Computed values

Formula; Space group; System; Functional; Remark; net magnetization [μ_B/atom]
NbCo2; P63/mmc; -; AM05; -; 0.26
C2CuN2Se2; C2/m; -; SOGGA11; -; 0.00
NbWFe2Co8; P-4m2; biaxial ε_∥ = +0.75%, (100) plane; r²SCAN; -; 1.37
W2CoPt; Pmmm; in the W2IrPt lattice; r²SCAN; -; 0.30
Mn8V3CrIr4; Pm-3m; in the Ti8V3CrIr4 lattice; GGA-PBEsol; doubtful; 1.09
VPtS4; P2/m; -; rev-vdW-DF2; -; 0.17
Fe2Mn; C2/m; uniaxial strain ε = +1.5% along [010]; HSE03; -; 0.00
Co7Pt; Fm-3m; +1% biaxial strain in the (001) plane; PBEsol+SOC; -; 1.48
ScInGaCrO6; R3; -; DFT-LDA; -; 0.30
IrNi6Au; P4/mmm; -; GGA-PBEsol; -; 0.38
CrPt5; P4/mmm; -; optB88-vdW; -; 0.12
VAu; Pm-3m; -; r²SCAN; -; 1.33
SrCoCuZn; R3m; -; GGA-PBEsol; -; 0.09
Na4Co7O16; P21; -; GGA-PBEsol; doubtful: two programs disagree under PBEsol; 0.41
Pt3Ni; P4/mmm; uniaxial strain ε = -0.8% along [001]; PBEsol+SOC; -; 0.27
Fe13Ge3; Pm-3m; (001) biaxial strain, ε_∥ = +1.5%, ε_⊥ = 0; r²SCAN; -; 2.13